Calculated properties

hexagonal BaFe2Al9 in #191, gallium substitutional on iron, 1/4 substitution | GGA-PBEsol (remark: doubtful: it includes the strain energy of another functional's geometry) | substitution energy 1.62 eV
B3 aluminum monophosphide, mercury substitutional on aluminum, 1/27 substitution | GGA-PBE | substitution energy 2.62 eV
rhombohedral Y2ScGaN4 in #160, lead substitutional on gallium, 1/4 substitution | PET-OMat-S (machine-learned potential) | substitution energy 2.55 eV
W2MoCrN4 in P-3m1, V substituting for Cr, 1 in 4 | PET-OMat-S (machine-learned potential) | substitution energy -1.14 eV
TiPdGe in P-62m, Sn substituting for Ge (next to 6 Pd and 3 Ti), 1 in 9 | r²SCAN | substitution energy 0.83 eV
tetragonal barium dioxide, strontium substitutional on barium, 1/8 substitution | PBE+D3(BJ) | substitution energy 0.13 eV
beta-cristobalite SiO2 in I-42d, Al substituting for Si, under +1% of biaxial strain in the (001) plane, 1 in 8 | LDA | substitution energy 2.70 eV
rhombohedral Al3V3N8 in #146, tin substitutional on aluminum, 1/6 substitution | GGA-PBEsol | substitution energy 3.03 eV
Nb2MoCN2 in P-6m2, Ru substituting for Mo, 1 in 4 | PET-MAD-S 1.6 (machine-learned potential) | substitution energy 2.13 eV
rhombohedral SiC (carborundum) in #166, arsenic substitutional on silicon, 1/14 substitution | LDA | substitution energy 1.77 eV
monoclinic Nb6AsP5 in #8, titanium substitutional on niobium (site 4 of 6), 1/18 substitution | LDA (remark: doubtful: it includes the strain energy of another functional's geometry) | substitution energy -0.25 eV
hexagonal WHfS2Te2 in #187, bismuth substitutional on tellurium, 1/8 substitution | PET-MAD-S 1.6 (machine-learned potential) (remark: doubtful: it includes the strain energy of another functional's geometry) | substitution energy 0.36 eV
monoclinic AlBN2 in #8, sulfur substitutional on nitrogen (4-fold site), 1/16 substitution | LDA (remark: doubtful: it includes the strain energy of another functional's geometry) | substitution energy 4.84 eV
P-aurous bromide, lead substitutional on gold, -1.6% (001) epitaxial strain, dopant fraction 1/16 | PBE+D3(BJ) | substitution energy -0.22 eV
monoclinic Pt2PdNiSi4 in #6, copper substitutional on nickel, 1/4 substitution | r²SCAN (remark: doubtful: it includes the strain energy of another functional's geometry) | substitution energy 1.18 eV
rhombohedral Ga7Te10 in #155, silicon substitutional on gallium (site 1 of 3), 1/14 substitution | GGA-PBE | substitution energy 1.56 eV